First-principles data

Q: What does B3LYP give for the (001) face of scheelite-type PbMoO<sub>4</sub> (d<sub>slab</sub> = 12.0 Å)?
A: The ionisation energy is 8.04 eV.

Task: estimate the rev-vdW-DF2 result for trigonal MoSTe (P3m1).
Answer: unit-cell parameter a 3.349 angstrom and unit cell dimension c 26.34 angstrom

Task: estimate the PET-MAD-S 1.6 (machine-learned potential) result for silicon replacing carbon in tetragonal Ti<sub>2</sub>CN (P4/mmm) (1 of 8 replaced).
Answer: ΔE<sub>sub</sub> 3.71 eV

Q: What does r2SCAN meta-GGA give for the (100) face of tetragonal yttrium titanium silicide YTiSi (P4/nmm) (d<sub>slab</sub> = 10.1 Å) (remark: doubtful: it includes the strain energy of another functional's geometry)?
A: The γ<sub>surf</sub> is 1.67 J m-2.

Task: estimate the RPBE result for a neutral Ga vacancy in GaNbS2Se2 (Pm) (24-atom cell).
Answer: net spin magnetisation per cell 0.994 μ_B and maximum atom-resolved spin moment 0.139 μ_B

Task: estimate the PET-OMat-S (machine-learned potential) result for the (110) face of bcc Fe (d<sub>slab</sub> = 4.0 Å).
Answer: γ<sub>surf</sub> 2.57 J m-2
When Fe (δ, Im-3m) is measured, the mean surface energy is 2.22 J/m² (high temperature, near melting point).

Q: What does DFT (PBEsol) give for rhombohedral manganese cobalt tin oxide MnCoSn<sub>2</sub>O<sub>6</sub> (R3) (remark: not the ground state; doubtful: the average over energy may be far from the value at the Fermi level itself, and can even change the other way)?
A: The density of states within about 0.4 eV of the Fermi energy is 0.382 states/eV per atom and the spin polarization around the Fermi energy is -35.41 %.

Task: estimate the DFT (PBE) result for the (100) face of orthorhombic ordered NiGe<sub>0.5</sub>Si<sub>0.5</sub> (Pmn2<sub>1</sub>) (d<sub>slab</sub> = 6.8 Å).
Answer: density of states within about 0.2 eV of the Fermi energy 0.456 states/eV per atom

Q: What does SCAN give for tetragonal hafnium chromium nitride Hf<sub>3</sub>CrN<sub>4</sub> (P4/mmm)?
A: The total magnetic moment per atom is 0.36 Bohr magnetons per atom.

Q: What does HSE03 give for a 2D slab of ordered Mg<sub>0.5</sub>Zn<sub>0.5</sub>Br<sub>0.5</sub>Cl<sub>1.5</sub>?
A: The computed energy gap is 5.36 eV.

Task: estimate the r2SCAN meta-GGA result for the (010) surface of Si2N2O (Cmc21) (8.3 Å film).
Answer: ionisation energy 6.81 eV

Q: What does PET-OMat-S (machine-learned potential) give for Ta2NbC3 (P-3m1)?
A: The isotropic shear modulus μ (Hill approximation) is 174.2 GPa, the Young's modulus (Voigt–Reuss–Hill average) is 438.9 GPa, the stiffness matrix element C11 is 523.9 GPa, the stiffness matrix element C12 is 176.1 GPa, the stiffness matrix element C13 is 212.7 GPa and the stiffness matrix element C33 is 487.4 GPa.